1. Nb₄InC₂P (P-6m2), (11-20) face, d_slab = 6.4 Å: r2SCAN meta-GGA ⟨dNN⟩ 2.277 Å, height difference between the highest and lowest nuclei in the film 5.522 Å, shortest interatomic distance d_min 2.060 Å
2. ZrW2O8 (P-3m1), sheet, 2 layers: rVV10 ⟨dNN⟩ 1.814 Å, geometric thickness (center to center of the outermost atoms) 12.89 Å, average layer-to-layer distance 5.886 Å